DFT results

r²SCAN run on La3Ni2O6 in No. 139, ε_biax = +1.2% in the (001) plane finished: electronic density of states near the Fermi level (within about 0.4 eV) = 0.221 states/eV per atom, strain-induced change in total energy = 3.912 meV per atom, mean in-plane stress σ∥ (positive = tensile) = 4.003 GPa
PET-OMat-S (machine-learned potential) run on Sr2AuCuP2 in No. 187, cell parameters taken from Sr2NiCuP2 finished: bulk modulus = 97 GPa